compound  symmetry  system  functional  remark  me* [m₀]  experiment
O4 Ta1 Y1  #65  -  DFT-PBE  doubtful  0.89  -
Cs2SnPbI6  P4/mmm  -  DFT (LDA)  -  0.11  -
Ba2 Ca1 O9 Ti3  #164  -  DFT-r2SCAN  -  0.62  -
C2 In1 Sc1 Zn1  #115  -  DFT-PBEsol  -  0.22  -
W4S7Te  Cm  +1.6% uniaxial strain along [100]  GLLB-SC  -  0.64  -
WMoS4  -  sheet, -1% biaxial strain in its plane  GFN1-xTB (tight binding)  -  0.55  -
BaSrHfSnO6  Pmmm  -  DFT (LDA)  -  0.35  -
O2 Si1  #181  -  MS2  -  0.51  O2 Si1 (amorphous): electron mass 0.5 m_e (film, tunnelling effective mass, thermally grown thin oxide, Fowler-Nordheim tunnelling)
Ga1 O2 Rb1  #227  (001) in-plane biaxial strain of +1%  DFT-PBEsol  -  0.31  -
ScGaO3  R32  -  DFT-r2SCAN  -  0.48  -
Cd1 O7 Zn6  #44  (010) in-plane biaxial strain of +1.6%  DFT-PBEsol  doubtful: the gap is so narrow that the bands may be inverted  0.07  -
O8 Ti3 Zr1  #8  (100) biaxial strain, ε∥ = +2.4%, ε⊥ = 0  DFT-PBE  doubtful  2.63  -